Calculated properties

With r2SCAN+rVV10, we obtain for Tl2ZrI4Br2 (space group C2/m) a Vzz at the Tl nucleus of -4.55 ×10²¹ V/m², an electric field gradient asymmetry η at the thallium nucleus of 0.18, a Vzz at the Zr nucleus of -5.51 ×10²¹ V/m², an electric field gradient asymmetry η at the zirconium nucleus of 0.14, a Zr quadrupolar coupling magnitude of 23.5 MHz and a highest pure quadrupole resonance frequency of zirconium of 7.01 MHz.
With r²SCAN, we obtain for Sc5Sb2 (space group Cmcm) a theoretical electronic band gap of 0.00 eV.
Calculations on potassium pentachlorooxomolybdate(V) (K2MoOCl5) (space group Pnma) with r2SCAN+U+rVV10 yield an E(VB) − E(VB−1) in the spin channel of the valence-band maximum of 0.00 eV.
Calculations on Zr6CoPt2 (space group Amm2) with r²SCAN yield a Zr 4d contribution to N(EF) in states per eV per Zr atom of 0.95, a Co 3d contribution to N(EF) in states per eV per Co atom of 0.46 and a Pt 5d contribution to N(EF) in states per eV per Pt atom of 0.21.
Calculations on Na2Fe3F8 (space group C2/m) with r2SCAN+U shifted to the HSE06 gap yield a photon energy hν at the 1 per micron onset of direct absorption of 4.50 eV, a theoretical E_onset − Eg of 1.32 eV, a photon energy hν at the 10 per micron onset of direct absorption of 7.88 eV, a direct-transition absorption coefficient α(589 nm) of 0.00 per μm and a limiting efficiency of a 0.5-micrometre-thick solar cell based on the direct absorption spectrum of 0.1 %.
With r²SCAN, we obtain for rock-salt thorium(IV) carbide a reflectivity at 450 nm of 30 %, a reflectivity at 550 nm of 41 %, a reflectivity at 633 nm of 45 % and a reflectivity at 650 nm of 45 %.
With HSE, we obtain for YSI (space group Pmmn) a theoretical electronic band gap of 3.52 eV.
With r²SCAN, we obtain for Mn3Pd12Pt (space group P4/mmm) a mean Bader effective charge QB of Mn of 0.97 e, a mean Bader effective charge QB of Pd of -0.22 e and a mean Bader effective charge QB of Pt of -0.24 e.
With r²SCAN, we obtain for CsK2CdH5 (space group I4/mcm) a ΔE(VB1–VB2) of 0.73 eV.
Calculations on Y5MgIn3 (space group P63/mcm) with r²SCAN (remark: metallic, and in good metals electrons carry most of the heat) yield a K/G of 1.51, a longitudinal sound velocity of 4.44 km s⁻¹, a transverse acoustic velocity of 2.63 km s⁻¹, an average speed of sound of 2.92 km s⁻¹, a θD of 288 K and an amorphous limit of the lattice thermal conductivity of 0.59 W/(m K).
With r²SCAN, we obtain for Nb2In5 (space group P4/mbm) (remark: metallic, and in good metals electrons carry most of the heat) a K/G of 1.62, a longitudinal sound velocity of 4.68 km s⁻¹, a transverse acoustic velocity of 2.73 km s⁻¹, an average speed of sound of 3.02 km s⁻¹, a θD of 323 K and an amorphous limit of the lattice thermal conductivity of 0.73 W/(m K).
Calculations on rock-salt caesium bromide with r2SCAN+rVV10 yield an atomic volume of 47.1 A^3/atom.